First-principles data

compound	symmetry	case	functional	remark	result
the reaction 2 Ru(acac)3(g) + 12 SiH2Cl2(g) → Ru2Si3(s) + 9 SiCl2(g) + 9 C2H2(g) + 12 CO(g) + 21 H2(g) + 6 HCl(g)	-	acac: acetylacetonate	r2SCAN+rVV10//rev-vdW-DF2	this method missed its lab check, putting depositions too far uphill	ΔE_elec of reaction 60.25 eV; ΔG_rxn (200 °C, each gas at 1 bar) 25.72 eV; ΔG_rxn (300 °C, each gas at 1 bar) 19.59 eV; ΔG_rxn (400 °C, each gas at 1 bar) 13.43 eV
SrPd2Ge2	I4/mmm, #139	r2SCAN structure	HSE06 + Boltzmann transport with a constant mean free path	the same calculation in r2SCAN missed its lab check	single-band carrier concentration at 295 K from the absolute value of the mean R_H 14.8 ×10²² cm⁻³; Hall mobility per nanometre of carrier mean free path (T = 295 K) 0.374 cm²/Vs
ZnInGaO4	R3m	Er on Zn's site	r2SCAN	-	nearest-neighbor Er-O distance (charge state +1) 2.10 Å; displacement of Er from the lattice site in charge state +1 0.02 Å
InP(100)-(2×2), ending in P dimers with one H each	-	etch step *In + *PH2 + HF(g) → *In-F + PH3(g) (HF turning PH2 into PH3; once the site has reacted with 1 HF), 1.39 nm² cell	RPBE//r2SCAN+rVV10	not checked against measurements; other bonds change too	ΔE (separated reactants → separated products, best site) 1.02 eV
bare molybdenum (110) substrate	-	band of the rock of CH2 bonded to C and S (mixed with the rock of CH3 bonded to C; one mode per cell) at the reacting site after the step EtSH → SEt* + H* (EtSH dissociates at a bond to H), 1.1 nm² cell	PBEsol	not checked against measurements; the product may have lower forms	IR band intensity per simulation cell (electric field along the surface normal) 0.1 km/mol
unimolecular gas-phase decomposition of RuF(CO)4 to RuF(CO)3 + CO	-	-	PBE0-D3(BJ)//ωB97X-D3(BJ)	not checked against measurements	bond cleavage energy at 0 K 1.08 eV
a-In–Ga–Zn–O with cation ratio In:Ga:Zn = 1:1:4	-	Zn atom (neighbours O at 1.94, 1.96 and 2.09 Å; H at 1.75 Å; nearest metal In at 3.02 Å; 1.75 Å from the defect) at an O vacancy holding one H (charge +1; as H on metal; the missing O was bonded to 1 In and 2 Zn; nearest metals Zn at 1.8 Å, In at 2.0 Å, Zn at 3.0 Å, Zn at 3.1 Å and Ga at 3.1 Å)	HSE06 ΔSCF on r2SCAN geometries	not checked against measurements; a learned potential made the glass; without the cell's charged background, about 0.2 eV higher per unit of positive charge	Zn 2p core-level shift (CLS) from the mean Zn binding energy in the pristine film 0.36 eV
unpassivated silicon (100) in the p(2×2) tilted-dimer structure	-	C atom (bonded to O and 2 C, and to Si of the surface) of intact adsorbed hexafluoroacetylacetone (enol), coverage 0.85 per nm²	r2SCAN on r2SCAN+rVV10 geometries	-	Q_Bader of C (ground state) 0.02 e; final-state partial charge on C from Bader analysis, including the charge of the core hole -0.74 e; Bader electrons gained by the adsorbate upon core-hole creation (overestimates the charge transfer) 0.30
Ta2N	P-31m, #162	Mo_Ta center	r2SCAN	-	q_Bader(Mo) 0.37 e; atomic magnetic moment of molybdenum 0.0 Bohr magnetons; trace of the relaxation volume tensor -1.6 Å^3; d_min(Mo-N) 2.10 Å
amorphous SiO2 with a surface OH density of 4.1 nm⁻²	-	gain peak (mostly the O-H stretch of hydrogen-bonded OH bonded to Si; the higher in wavenumber of 2 such) in the infrared difference spectrum (after less before, reacting groups only, field normal to the surface, 20 cm-1 line width) of the step O-H* + SiMe2(NMe2)2 → O-SiMe(NMe2)2* + CH4, 1.5 nm² cell	r2SCAN+rVV10	not checked against measurements; one small patch, and a learned potential made the glass; the product may have lower forms	IR intensity gain per cell, expressed as a single line of equal peak height 17 km/mol
anatase (TiO2)	-	Al_Ti center, charge +1, spin 1, about Cs symmetry, nucleus: O with 3 Ti at 1.91 to 2.02 Å, 2.71 Å from the atom with the most spin, mean of 2 alike	PBEsol on HSE06 geometries	a lower, rearranged state exists	¹⁷O hyperfine coupling (A_xx + A_yy + A_zz)/3 -4.17 MHz; anisotropic ¹⁷O hyperfine coupling constant b (A∥ = a + 2b) -6.02 MHz; e²qQ/h for ¹⁷O 1.15 MHz; net unpaired spin inside the atomic Voronoi polyhedron 0.086 electrons
amorphous indium gallium zinc oxide (In:Ga:Zn = 1:1:2 in atomic ratio) with interstitial hydrogen	-	162-atom sample no. 2	HSE06 (relaxed in HSE06) + transition-state theory with r2SCAN prefactors	a learned potential made the glass; the activation energy is too high, to judge by measurements	log10 D (cm²/s) at 100 °C, E_F at the CBM, with trapping in charge state -1 -16.6; log10 D (cm²/s) at 200 °C, E_F at the CBM, with trapping in charge state -1 -13.6; log10 D (cm²/s) at 300 °C, E_F at the CBM, with trapping in charge state -1 -11.8; log10 D (cm²/s) at 400 °C, E_F at the CBM, with trapping in charge state -1 -10.4
hydrogen-covered silicon (001)-2×1 surface containing rebonded SB steps	-	reaction H* + H* → H2(g) (recombinative desorption) at the two atoms of the upper terrace's last dimer (Ge-H and Ge-H), 4.73 nm² cell	rev-vdW-DF2//r2SCAN+rVV10	r2SCAN+rVV10 missed its lab check on barriers	reaction barrier 1.79 eV; ΔE‡_rev (adsorbed products) 0.73 eV
wurtzite-type AlN with indium substituted on 16.7% of the cation sites	-	(0001) film at +3% biaxial strain, one quasi-random Al40In8N48 cell	HSE06 on r2SCAN+rVV10 geometries	this method missed its lab check	calculated band gap E_g (counting any defect levels) 3.76 eV
perovskite-type SrTiO3 incorporating 2 H in the interstices and 1 vacancy on the Sr sublattice per 4 formula units	-	lowest arrangement found, stress-free, space group Cm, pseudocubic axes a ≤ b ≤ c, single domain at 0 K and fixed strain	r2SCAN+rVV10 with PBEsol's Born charges and ε∞	this method missed its lab check; seems to include a switch that may be irreversible; the cell is polar, so this may be a frozen ferroelectric's response; omits the quantum motion that keeps real SrTiO3 non-polar	differential permittivity along a averaged over fields from −1 to +1 MV/cm 245; field-induced polarization along a at 1 MV/cm (stiffer sense) 6.38 μC/cm2; energy storage density at 1 MV/cm along the a axis, in the stiffer sense 2.86 J/cm³; induced dipole moment per unit volume along a at 1 MV/cm (softer bias polarity) 36.81 μC/cm2; energy stored per unit volume at 1 MV/cm along a, in the more easily polarised sense 3.24 J/cm³
a 6-atom Ir cluster on monolayer MoTe2	-	lowest flat-lying form	r2SCAN+rVV10	the flat form isn't level	smallest Ir-Ir separation within the cluster 2.41 Å; minimum distance to surface Te atoms 2.49 Å; net Bader charge of the cluster -1.46 e; total Hirshfeld spin moment of the cluster 3.4 Bohr magnetons; adhesion energy relative to the free cluster frozen in its supported geometry (positive = bound) 7.38 eV